Relaxed structures from a DFT study of one impact of a neutral 50 eV Ar atom on β-Si3N4(0001) with 6.0 NH2 and 6.0 NH per nm², after adding 5.3 HCl per nm²; incident along the normal, aimed at a point 0.1 Å from the highest Si atom, on a line that passes 1.22 Å from H 4.1 Å above the top and 0.33 Å from H 3.1 Å above the top

They can include metastable forms, forms that only their symmetry keeps from distorting, and reference structures, such as a clean host or a free molecule. Many lattices were held, and may come from another functional. Learned potentials proposed many of the starting structures, and made any amorphous part.

A slab after an impact (1 Ar, 8 Cl, 50 H, 68 N and 45 Si atoms), relaxed in r2SCAN with the first 60 atoms held:
172
Lattice="-6.5791 11.3953 0 -6.5791 -11.3953 0 0 0 26.7" pbc="T T F"
H -6.299 -6.236 2
H -8.83 -2.822 2
H -4.608 -2.337 2
H -2.251 0.976 2
H -6.299 1.361 2
H -11.187 1.461 2
H -8.83 4.775 2
H -4.608 5.26 2
H -6.299 8.957 2
H -7.236 -8.669 2.36
H -8.612 -5.731 2.36
H -3.89 -4.592 2.359
H -2.033 -1.933 2.36
H -7.236 -1.072 2.36
H -10.469 -0.794 2.359
H -8.612 1.866 2.36
H -3.89 3.005 2.359
H -7.236 6.525 2.36
N -6.782 -9.003 3.197
N -4.386 -7.597 3.197
Si -5.427 -6.218 3.197
N -8.549 -5.171 3.197
N -4.406 -4.818 3.197
Si -9.251 -3.586 3.197
Si -5.059 -1.591 3.197
N -6.782 -1.406 3.197
N -1.97 -1.372 3.197
N -10.985 -1.02 3.197
N -4.386 0 3.197
Si -2.672 0.213 3.197
Si -5.427 1.379 3.197
Si -11.638 2.207 3.197
N -8.549 2.426 3.197
N -4.406 2.779 3.197
Si -9.251 4.011 3.197
Si -5.059 6.006 3.197
N -6.782 6.191 3.197
N -4.386 7.597 3.197
Si -5.427 8.975 3.197
Si -7.731 -8.975 4.649
N -6.376 -6.19 4.649
Si -8.099 -6.006 4.649
Si -3.907 -4.011 4.649
N -2.193 -3.798 4.649
N -8.752 -2.778 4.649
N -4.609 -2.426 4.649
Si -1.52 -2.207 4.649
Si -7.731 -1.378 4.649
Si -10.487 -0.213 4.649
N -8.772 0 4.649
N -2.173 1.02 4.649
N -11.188 1.372 4.649
N -6.376 1.406 4.649
Si -8.099 1.591 4.649
Si -3.908 3.586 4.649
N -2.193 3.798 4.649
N -8.752 4.818 4.649
N -4.609 5.171 4.649
Si -7.731 6.218 4.649
N -6.376 9.003 4.649
N -6.798 -9.019 6.094
Si -5.416 -6.205 6.105
N -8.526 -5.176 6.097
N -4.395 -4.804 6.097
Si -9.244 -3.598 6.1
Si -5.072 -1.597 6.107
N -6.8 -1.407 6.104
N -1.952 -1.383 6.099
N -10.983 -1.004 6.103
N -4.388 -0.001 6.122
Si -2.669 0.197 6.097
Si -5.418 1.387 6.088
Si -11.651 2.21 6.096
N -8.539 2.415 6.099
N -4.403 2.792 6.096
N -10.965 3.794 6.125
Si -9.247 4.003 6.107
Si -5.075 6.006 6.104
N -6.801 6.186 6.102
N -4.385 7.597 6.114
Si -5.42 8.981 6.1
Si -7.758 -8.982 7.541
Si -8.056 -6.018 7.546
N -6.364 1.415 7.549
Si -3.907 3.62 7.544
N -8.773 -7.591 7.619
N -6.346 -6.191 7.558
Si -3.914 -3.992 7.564
N -8.758 -2.789 7.569
N -4.615 -2.412 7.559
Si -1.506 -2.22 7.559
Si -7.738 -1.387 7.567
Si -10.49 -0.198 7.559
N -8.777 0 7.645
N -2.188 1.008 7.557
N -11.204 1.379 7.565
Si -8.09 1.584 7.553
N -8.759 4.786 7.572
N -4.628 5.179 7.554
Si -7.749 6.191 7.566
N -6.359 9.012 7.568
N -8.768 7.59 7.653
N -6.759 -8.961 8.909
N -8.576 -5.159 8.917
N -4.424 -4.871 8.929
N -6.731 -1.359 8.937
N -2.006 -1.343 8.929
Si -5.372 1.356 8.948
N -4.408 2.746 8.924
N -6.739 6.163 8.944
Si -9.27 -3.631 8.988
N -10.984 -1.058 8.963
Si -2.687 0.195 8.996
Si -11.67 2.252 8.976
N -8.582 2.447 8.951
Si -5.044 5.985 9.04
Si -5.4 8.951 9.003
Si -5.451 -6.225 9.064
Si -5.046 -1.614 9.05
N -4.386 -0.008 9.145
Si -9.266 4.025 9.054
N -4.387 7.585 9.092
N -4.392 -7.608 9.187
H -7.165 -8.459 9.701
H -8.818 -5.78 9.691
H -3.777 -4.756 9.708
H -2.254 -1.943 9.718
H -10.303 -0.998 9.726
H -8.8 1.824 9.737
H -3.811 2.913 9.733
H -7.234 -1.265 9.818
H -7.182 6.6 9.75
H -6.946 2.433 10.272
N -6.402 -6.253 10.467
N -4.515 -2.392 10.467
H -11.951 0.43 10.46
N -11.469 1.334 10.531
N -6.314 1.639 10.462
N -8.836 4.851 10.494
N -4.465 5.26 10.473
H -4.939 -3.27 10.743
H -6.944 -5.446 10.752
Cl -8.729 -2.844 10.831
H -6.968 0.911 10.835
Cl -2.13 1.1 10.774
H -7.871 4.924 10.794
Cl -6.422 8.987 10.809
H -10.514 1.121 10.902
H -4.848 4.423 10.907
H -4.251 5.928 11.209
H -6.172 -6.856 11.26
H -4.359 -1.807 11.291
H -11.959 1.88 11.322
H -5.702 1.95 11.265
H -9.443 4.664 11.289
Cl -8.755 0.409 11.769
Cl -6.217 -8.584 12.839
Cl -5.061 3.051 12.925
H -7.422 0.492 13.505
H -1.413 2.076 13.549
Cl -4.071 -1.039 13.581
H -2.558 0.77 13.55
H -3.134 2.324 13.594
H -6.166 1.575 13.883
N -2.343 1.718 13.907
H -5.854 -0.074 13.955
N -6.603 0.649 14.131
H -2.358 1.66 14.931
H -6.878 0.63 15.113
H -3.885 -0.426 15.314
Ar -6.177 7.891 16.232
Cl -3.799 0.223 16.528
